DFT results

- RbNdO2 in R-3m, No. 166: r²SCAN highest polar longitudinal frequency 483 cm-1
- ScWN3 in P21/m: r²SCAN highest polar longitudinal frequency 1019 cm-1
- Cu3TaTe3S in R3m: r²SCAN and r²SCAN+rVV10 highest polar longitudinal frequency 403 cm-1
- Be2GeSiAs4 in I-4: r²SCAN highest polar longitudinal frequency 552 cm-1
- SbSiTe3 in R-3, No. 148: r²SCAN and r²SCAN+rVV10 highest polar longitudinal frequency 352 cm-1
- C4H12O14P2Zn in P-1, No. 2: r²SCAN and r²SCAN+rVV10 highest polar longitudinal frequency 3594 cm-1
- MgHfO3 in R3c, No. 161: r²SCAN highest polar longitudinal frequency 745 cm-1
- CuHg2BS4 in I-4, No. 82: r²SCAN highest polar longitudinal frequency 613 cm-1